LDA run on VPBr in No. 156, 2D sheet, 2 layers (remark: doubtful) finished: workfunction = 5.21 eV
PBEsol run on rhombohedral Ni3S2, (0001) face, 11.7 Å film finished: workfunction = 5.34 eV
PBEsol run on B27 TiSi, (010) face, 9.1 Å film finished: workfunction = 3.96 eV
WC run on Ag3Sn, thin film exposing the (100) face, about 7 Å thick, with Au for the outermost Ag finished: workfunction = 4.72 eV
r2SCAN run on Sb4Se3Te3 in C2/m, (010) surface, 6.2 Å film finished: workfunction = 4.84 eV
LDA run on MnSe2 in Pa-3, (001) surface, 5.8 Å film (remark: not the ground state; doubtful) finished: workfunction = 4.81 eV
PBE run on omega-Zr in P6/mmm, (0001) surface, 5.2 Å film finished: workfunction = 3.74 eV; vs experiment: Zr (P63/mmc): work function 4.05 eV (thermionic)
r2SCAN run on In3AsSb2 in P-3m1, (11-20) surface, 8.2 Å film finished: workfunction = 4.75 eV
PBEsol run on CoFe3 in No. 123, (110) face, 4.0 Å film finished: workfunction = 4.86 eV
PBEsol run on WReO4, 2D sheet finished: workfunction = 5.14 eV
r2SCAN run on TaMoSe4, 2D sheet finished: workfunction = 5.59 eV
PBEsol run on Ce2NAs in No. 166, (11-20) face, 5.6 Å film finished: workfunction = 3.03 eV
PBE run on NbZn3, thin film exposing the (111) face, about 9 Å thick finished: workfunction = 4.18 eV
LDA run on ordered Hf0.5Ti0.5Si in No. 11, (010) face, 7.4 Å film finished: workfunction = 3.77 eV
PBEsol run on PdPb2 in No. 140, (101) face, 6.7 Å film finished: workfunction = 4.02 eV
LDA run on Cr2SbTe in P-6m2, (11-20) surface, 4.0 Å film finished: workfunction = 4.65 eV